Computed values

| Compound | System | Functional | Remark | Stable charge state at the VBM of amorphous HfO₂ [e] | q(E_F = E_CBM), a-HfO₂ [e] |
|---|---|---|---|---|---|
| interstitial H atom in the vicinity of the a-HfO₂/a-SiO₂ interface | within amorphous SiO₂, 0.8 Å off interface 1, attached to 1 O in charge state q = +1, to 1 Hf in charge state q = -1 | HISS | one site in one model; shallow levels aren't counted; includes a wider rearrangement of the stack | 1 | -1 |
| H-decorated O vacancy near the interface of amorphous HfO₂ on amorphous Al₂O₃ | in the amorphous Al₂O₃, 0.1 Å away from interface 1 | TASK | one site in one model; shallow levels aren't counted; the passivant doesn't stay bonded at the defect; its depth differs with its charge | 3 | -1 |